Computed values

Within r2SCAN, tetragonal MoTiGd₂O₈ in I-4 is found to have a calculated smallest direct band-gap energy E_g,dir of 2.85 eV. Within r2SCAN+U, triclinic Ti₂FeMnO₆ in P1 is found to have an EFG V_zz (Mn) of -1.50 ×10²¹ V/m², an EFG asymmetry parameter η at the Mn site of 0.98, a magnitude of the Mn quadrupole coupling constant of 11.9 MHz, a frequency of the uppermost Mn NQR line of 3.17 MHz, an EFG V_zz (Fe) of 17.2 ×10²¹ V/m² and an EFG asymmetry parameter η at the Fe site of 0.01. Sr6Rh2Ag in P-31m was studied in r2SCAN, where its reflectivity at 450 nm equals 48 %, its reflectivity at 550 nm equals 51 %, its reflectivity at 633 nm equals 52 % and its reflectivity at 650 nm equals 52 %. Within r2SCAN, cubic GaAuCuMn in F-43m is found to have a magnetic moment at the Mn site of 4.01 μ_B, a magnetic moment at the Au site of 0.05 μ_B and a magnetic moment at the Ga site of -0.05 μ_B. Within r2SCAN, tetragonal Al₄Zn₃PdY₂ in P-4m2 is found to have an average volume of yttrium atoms by Bader partitioning of 16.7 Å^3, an average volume of palladium atoms by Bader partitioning of 26.9 Å^3, an average volume of zinc atoms by Bader partitioning of 24.0 Å^3 and an average volume of aluminum atoms by Bader partitioning of 12.6 Å^3. rhombohedral Au₅MnY₃ in R-3 was studied in r2SCAN, where its average volume of yttrium atoms by Bader partitioning equals 14.8 Å^3, its average volume of manganese atoms by Bader partitioning equals 12.8 Å^3 and its average volume of gold atoms by Bader partitioning equals 26.5 Å^3. The 119Sn Mössbauer spectrum of monoclinic Sn₂NpNa₃Te₆ in C2/m was studied in r2SCAN+rVV10, where its Sn Mössbauer isomer shift with respect to CaSnO₃ or SnO₂ equals 3.26 mm/s, its quadrupolar splitting for Sn equals 0.07 mm/s, its EFG V_zz (Sn) equals -0.79 ×10²¹ V/m² and its EFG asymmetry parameter η at the Sn site equals 0.24. Within r2SCAN+U+rVV10, rhombohedral VTlF₂ in R-3m is found to have an optical absorption per unit volume of a small spherical particle in water between 400 and 700 nm of 53 μm²/μm³ and an optical absorption per unit volume of a small spherical particle in water between 700 and 1350 nm of 2.6 μm²/μm³. monoclinic Np₂PaNa₃N₆ in C2/m was studied in r2SCAN, where its Np 5f PDOS per atom integrated over occupied states equals 3.8, its normalized first moment of the occupied Np 5f projected density of states about the VBM equals -1.22 eV, its N 2p PDOS per atom integrated over occupied states equals 3.8 and its normalized first moment of the occupied N 2p projected density of states about the VBM equals -2.75 eV. Within HSE06, trigonal VIn₂Te₄ in P-3m1 is found to have a calculated bandgap energy of 1.13 eV. rhombohedral Ga₂Ru₂V₃ in R-3m was studied in r2SCAN, where its bulk elastic modulus equals 195 GPa. Within r2SCAN, K2MnH9 in P-62m is found to have a shear modulus of 9.6 GPa, a Young's modulus (Y) of 24.9 GPa, a Poisson's coefficient ν of 0.30, a D_calc of 1.80 g/cm3, an incompressibility K of 20.8 GPa and a universal anisotropy index A^U of 0.11. trigonal Ir₂Sr₃H₁₂ in P-3m1 was studied in HSE06, where its calculated smallest direct band-gap energy E_g,dir equals 4.88 eV, its calculated band gap including spin-orbit coupling equals 4.54 eV and its calculated spin-orbit-corrected direct band-gap energy equals 4.59 eV. Within r2SCAN, tetragonal GaTcTi₂ in P4/mmm is found to have an unscreened plasma frequency of 2.91 eV, an rms electron group velocity at E_F of 3.87 ×10⁵ m/s, a figure of merit ρ_0λ of 24.1 ×10⁻¹⁶ Ω m², a smallest intraband plasma frequency of 2.76 eV, a Drude plasma energy (maximum over directions) of 3.20 eV and a resistivity × MFP along the best axis of 19.9 ×10⁻¹⁶ Ω m². Within r2SCAN, tetragonal AlScGe₂ in I4/mmm is found to have an E_form of -0.38 eV atom⁻¹. Within r2SCAN, Rb2TiF6 in P63mc is found to have a Rb 4p PDOS per atom integrated over occupied states of 6.0, a normalized first moment of the occupied Rb 4p projected density of states about the VBM of -6.27 eV, a Ti 3d PDOS per atom integrated over occupied states of 1.8, a normalized first moment of the occupied Ti 3d projected density of states about the VBM of -2.26 eV, a F 2p PDOS per atom integrated over occupied states of 5.6 and a normalized first moment of the occupied F 2p projected density of states about the VBM of -1.10 eV. triclinic OsKH₂Cl₈ in P-1 was studied in r2SCAN+rVV10, where its Cl 3p PDOS per atom integrated over occupied states equals 5.3 and its normalized first moment of the occupied Cl 3p projected density of states about the VBM equals -2.09 eV. Within r2SCAN+rVV10, C17H18ClNO in P-1 is found to have an electron effective mass m_n* (density of states) of 10 m_0, a N_C (300 K) of 8e+20 cm⁻³, an E_CB2 − E_CB1 of 0.00 eV, a hole effective mass m_h* of 12 m_0, a density of states effective mass of holes of 11 m_0 and a VB effective density of states at 300 K of 9.1e+20 cm⁻³. Within r2SCAN+rVV10, trigonal HgBiCsBr₆ in P312 is found to have an average volume of cesium atoms by Bader partitioning of 40.4 Å^3, an average volume of bismuth atoms by Bader partitioning of 22.2 Å^3, an average volume of mercury atoms by Bader partitioning of 21.2 Å^3 and an average volume of bromine atoms by Bader partitioning of 41.1 Å^3. tetragonal Fe₈BaAs₄ in I4/m was studied in r2SCAN, where its shear modulus equals 40.8 GPa, its Young's modulus (Y) equals 106 GPa, its Poisson's coefficient ν equals 0.30, its D_calc equals 6.91 g/cm3, its incompressibility K equals 89.0 GPa and its universal anisotropy index A^U equals 0.92. triclinic C₃₆H₂₆N₈ in P-1 was studied in r2SCAN+rVV10, where its electron effective mass along an axis tilted 6 degrees from [110] equals 0.95 m_0, its electron effective mass along an axis tilted 17 degrees from [1−10] equals 2.1 m_0 and its m_e* (⊥ ab) equals 31 m_0. triclinic C₁₆H₁₃BrFN₃O₂S in P-1 was studied in r2SCAN+rVV10, where its energy above the ground-state hull equals 343 meV/atom, its cohesive energy equals 4.95 eV atom⁻¹ and its D_calc equals 1.70 g/cm3. Within r2SCAN+U, tetragonal WMnZnO₆ in P4₂nm is found to have an EFG V_zz (Zn) of 1.11 ×10²¹ V/m², an EFG asymmetry parameter η at the Zn site of 0.57, a magnitude of the Zn quadrupole coupling constant of 3.26 MHz, a frequency of the uppermost Zn NQR line of 0.926 MHz, an EFG V_zz (Mn) of -0.46 ×10²¹ V/m² and an EFG asymmetry parameter η at the Mn site of 0.36. monoclinic Pb₂NbO₈Se₂Cl in P2₁ was studied in r2SCAN, where its bulk elastic modulus equals 37 GPa. monoclinic Pt₂NiF₈ in C2/m was studied in r2SCAN+U shifted to the HSE06 gap, where its real part of the refractive index for E ∥ b at 589 nm equals 1.84, its RI (589 nm, ⊥ bc plane) equals 1.87 and its refractive index n_c at 589 nm equals 2.83. Ti3Nb3Ge2Si in P-62m was studied in r2SCAN, where its magnitude of the Nb quadrupole coupling constant equals 33.5 MHz, its frequency of the uppermost Nb NQR line equals 5.37 MHz, its EFG V_zz (Ge) equals 3.81 ×10²¹ V/m², its EFG asymmetry parameter η at the Ge site equals 0.00, its magnitude of the Ge quadrupole coupling constant equals 18.1 MHz and its frequency of the uppermost Ge NQR line equals 3.01 MHz. monoclinic SnIn₂BiTe₄ in P2/m was studied in r2SCAN+rVV10, where its unscreened plasma frequency equals 3.76 eV, its rms electron group velocity at E_F equals 6.78 ×10⁵ m/s, its figure of merit ρ_0λ equals 24.8 ×10⁻¹⁶ Ω m², its smallest intraband plasma frequency equals 3.70 eV, its Drude plasma energy (maximum over directions) equals 3.84 eV and its resistivity × MFP along the best axis equals 24.2 ×10⁻¹⁶ Ω m². monoclinic ZrCrAgS₄ in P2/m was studied in r2SCAN, where its calculated smallest direct band-gap energy E_g,dir equals 0.96 eV. triclinic Al₁₁Co₄ in P-1 was studied in r2SCAN, where its Co 3d PDOS per atom integrated over occupied states equals 8.1, its cobalt 3d band centre (filled states only, Fermi level at zero) equals -2.03 eV, its Al 3p PDOS per atom integrated over occupied states equals 2.2 and its aluminum 3p band centre (filled states only, Fermi level at zero) equals -4.54 eV. Within r2SCAN, Ta3Ni4 in I4/mmm is found to have a reflectivity at 450 nm of 55 %, a reflectivity at 550 nm of 57 %, a reflectivity at 633 nm of 53 % and a reflectivity at 650 nm of 53 %. hexagonal ordered ScTe₀.₅Se₀.₅ in P6₃/mmc was studied in r2SCAN, where its DOS at E_F with SOC equals 0.37 per eV per atom. monoclinic Rh₆NiMo₂ in C2/m was studied in r2SCAN, where its Mo 4d partial density of states at the Fermi level per eV per Mo atom equals 0.87, its Ni 3d partial density of states at the Fermi level per eV per Ni atom equals 1.22 and its Rh 4d partial density of states at the Fermi level per eV per Rh atom equals 0.82.